{"formula": "HfO6ScV2", "sg": "P1, No. 1", "xc": "r2SCAN+U", "distance to the next valence band of its spin [eV]": 0.06}
{"formula": "CeCs3S6Sc2", "sg": "C2/m, No. 12", "xc": "r2SCAN+rVV10", "distance to the next valence band of its spin [eV]": 1.96, "distance to the valence top of the other spin [eV]": 1.93}
{"formula": "Co2O24P6TeTi3", "sg": "R3, No. 146", "xc": "r2SCAN+U", "distance to the next valence band of its spin [eV]": 0.30, "distance to the valence top of the other spin [eV]": 1.76}
{"formula": "Na5EuNbP4", "sg": "Cc", "xc": "r2SCAN", "distance to the next valence band of its spin [eV]": 0.00, "distance to the valence top of the other spin [eV]": 1.13}
{"formula": "NaAgUSe3", "sg": "Cmcm", "xc": "r2SCAN+rVV10", "distance to the next valence band of its spin [eV]": 0.05}
{"formula": "Cs3TcF7", "sg": "P4/mbm", "xc": "r2SCAN", "distance to the next valence band of its spin [eV]": 0.00, "distance to the valence top of the other spin [eV]": 0.66}
{"formula": "Br5KMnPb", "sg": "C2/c, No. 15", "xc": "r2SCAN+U+rVV10", "distance to the next valence band of its spin [eV]": 0.20}
{"formula": "GdGe2KO6", "sg": "C2/c, No. 15", "xc": "r2SCAN", "distance to the next valence band of its spin [eV]": 0.09}
{"formula": "Ca3ZnPu2N6", "sg": "C2/m", "xc": "r2SCAN", "distance to the next valence band of its spin [eV]": 0.03}
{"formula": "Bi2Cl2MgMnS4", "sg": "C2/m, No. 12", "xc": "r2SCAN", "distance to the next valence band of its spin [eV]": 0.19}
{"formula": "La12Cu6O25", "sg": "C2", "xc": "r2SCAN", "distance to the next valence band of its spin [eV]": 0.00}
{"formula": "Cs2Te3V", "sg": "Cmcm, No. 63", "xc": "r2SCAN+rVV10", "distance to the next valence band of its spin [eV]": 0.00}
{"formula": "orthorhombic LaTiO3", "sg": "Pnma", "xc": "r2SCAN+U", "distance to the next valence band of its spin [eV]": 0.05}
{"formula": "CrCuS4Zr", "sg": "Cm, No. 8", "xc": "r2SCAN", "distance to the next valence band of its spin [eV]": 0.01}
{"formula": "BaMnS3", "sg": "C2/c", "xc": "r2SCAN", "distance to the next valence band of its spin [eV]": 0.06}
{"formula": "pyrite-type NiS2", "xc": "r2SCAN", "distance to the next valence band of its spin [eV]": 0.19}
{"formula": "Li2MnO4Ti", "sg": "I-4m2, No. 119", "xc": "r2SCAN+U", "distance to the next valence band of its spin [eV]": 0.68}
{"formula": "F6FeFrMg", "sg": "Imma, No. 74", "xc": "r2SCAN+U", "distance to the next valence band of its spin [eV]": 0.32}
{"formula": "Br8IRb2", "sg": "P-1, No. 2", "xc": "r2SCAN+rVV10", "distance to the next valence band of its spin [eV]": 0.10}
{"formula": "GdGeKSe4", "sg": "P2_1, No. 4", "xc": "r2SCAN+rVV10", "distance to the next valence band of its spin [eV]": 0.07}
{"formula": "Ba2F10Ni3", "sg": "C2/m, No. 12", "xc": "r2SCAN+U", "distance to the next valence band of its spin [eV]": 0.01}
{"formula": "Cu4MnS7Si2", "sg": "C2, No. 5", "xc": "r2SCAN", "distance to the next valence band of its spin [eV]": 0.01}
{"formula": "Br3EuSbSr2", "sg": "P4/mmm, No. 123", "xc": "r2SCAN+rVV10", "distance to the next valence band of its spin [eV]": 0.00}
{"formula": "LiO6RuTe", "sg": "P4_2nm, No. 102", "xc": "r2SCAN", "distance to the next valence band of its spin [eV]": 0.05}
{"formula": "Ca4F10Mn", "sg": "R-3m, No. 166", "xc": "r2SCAN+U", "distance to the next valence band of its spin [eV]": 0.04}
{"formula": "Ba2CrS6U", "sg": "C2/m, No. 12", "xc": "r2SCAN", "distance to the next valence band of its spin [eV]": 0.02}
{"formula": "Th4NpS10", "sg": "I4/m", "xc": "r2SCAN", "distance to the next valence band of its spin [eV]": 0.00}
{"formula": "Ba4Cu2La2O9", "sg": "P-4n2, No. 118", "xc": "r2SCAN", "distance to the next valence band of its spin [eV]": 0.00}
{"formula": "Cr3Mg2S8Y", "sg": "R-3m, No. 166", "xc": "r2SCAN", "distance to the next valence band of its spin [eV]": 0.03}
{"formula": "Br2F6OsRb3", "sg": "P-3m1, No. 164", "xc": "r2SCAN", "distance to the next valence band of its spin [eV]": 0.00}
{"formula": "Ag2Cl9PuRb3", "sg": "C2/m, No. 12", "xc": "r2SCAN+rVV10", "distance to the next valence band of its spin [eV]": 0.00}
{"formula": "Cl4KMn", "sg": "C2/c, No. 15", "xc": "r2SCAN+U+rVV10", "distance to the next valence band of its spin [eV]": 0.00}